[DFT (LDA)] Bi9Lu5Ba12O42 (C2/m): density = 8.20 g/cm³, energy above competing phases = 29 meV/atom
[DFT (r2SCAN)] Mn2W2O9 (C2/c): density = 6.99 g/cm³, energy above competing phases = 45 meV/atom, cohesive energy = 5.88 eV/atom
[DFT (r2SCAN)] ZnAu6Mn (Cmce): density = 16.08 g/cm³, energy above competing phases = 9 meV/atom, cohesive energy = 3.34 eV/atom, states at Fermi level = 0.30 per eV per atom
[DFT (r2SCAN)] Zr6Cu2O13 (P-1), spin-unpolarized: density = 5.56 g/cm³, cohesive energy = 6.94 eV/atom
[DFT (r2SCAN)] La2FeTe4 (P21/m): density = 6.74 g/cm³, energy above competing phases = 40 meV/atom, cohesive energy = 4.44 eV/atom, states at Fermi level = 0.22 per eV per atom
[DFT (r2SCAN)] Fe3Cr3BP2 (P-62m): density = 6.67 g/cm³, energy above competing phases = 82 meV/atom, cohesive energy = 4.51 eV/atom, states at Fermi level = 0.39 per eV per atom
[DFT (r2SCAN)] InYBa3Sb4 (P-1): density = 5.27 g/cm³, energy above competing phases = 115 meV/atom, cohesive energy = 3.61 eV/atom
[DFT (r2SCAN)] MoNbTi2 (Imm2): density = 7.07 g/cm³, energy above competing phases = 88 meV/atom, cohesive energy = 5.34 eV/atom, states at Fermi level = 1.49 per eV per atom